Simulation summary

We ran PBE+D3(BJ) on a sheet of TaSnSe4 (space group P2/m) (1 layer) and found that its workfunction is 5.26 eV.
When a (110) film of WSi2 (about 11 Å thick, with Mo for the outermost W) is calculated with PBEsol, the workfunction is 4.30 eV.
When CoNiGeSi(001) (space group P21/m) (5.8 Å film) is calculated with PBEsol, the workfunction is 4.48 eV.
When the (010) surface of IrMoO5 (space group Amm2) (5.9 Å film) is calculated with revPBE, the workfunction is 5.31 eV.